Calculated properties

tetragonal TiMoN (titanium molybdenum nitride) (I41md), (110)-oriented surface, 5.9 Å slab
functional: optB88-vdW
surface energy σ: 2.86 J/m2

(111) cubic Au surface (Fm-3m), 11.8 Å slab
functional: PBEsol+D3(BJ)
remark: doubtful: it includes the strain energy of another functional's geometry
surface energy σ: 1.73 J/m2
experimental value: Au (fcc, Fm-3m): mean surface energy = 1.4 J/m²

(100) orthorhombic Au-Bi compound Au3Bi surface (Pmmn), 9.1 Å slab
functional: MACE-MPA-0 (machine-learned potential)
surface energy σ: 0.59 J/m2

(001) tetragonal ordered Ge0.5Si0.5O2 surface (P-421m), 5.6 Å slab
functional: PET-OMAD-S (machine-learned potential)
surface energy σ: 1.21 J/m2

(010) monoclinic Sc2TiSiO7 surface (Cm), 12.9 Å slab
functional: rigid-ion Morse (force field)
surface energy σ: 1.51 J/m2

(100) orthorhombic GaB2N3 surface (Imm2), 6.8 Å slab
functional: r²SCAN
surface energy σ: 1.69 J/m2

(110) zinc-blende ZnTe surface, 12.7 Å slab
functional: CHGNet 0.3.0 (machine-learned potential)
surface energy σ: 0.09 J/m2
experimental value: surface energy = 0.56 J/m² ((110) face, fracture energy, fracture experiments)

orthorhombic Ti2AlAs (titanium aluminum arsenide) (Imm2), (100)-oriented surface, 5.1 Å slab
functional: MACE-MPA-0 (machine-learned potential)
surface energy σ: 1.33 J/m2

(010) monoclinic Co-Ag-Cu compound CoAgCu surface (P21/m), 4.0 Å slab
functional: EAM (force field)
surface energy σ: 1.51 J/m2

tetragonal Cu3Se2 (copper selenide) (P-421m), (100)-oriented surface, 6.2 Å slab
functional: GGA-PBEsol
surface energy σ: 1.15 J/m2

(11-20) trigonal Cd2Hg2SeTe3 surface (P3m1), 6.8 Å slab
functional: GGA-PBEsol
surface energy σ: 0.19 J/m2

(100) tetragonal Rh-Au-Pb compound RhAuPb4 surface (I422), 7.0 Å slab
functional: GGA-PBEsol
surface energy σ: 0.52 J/m2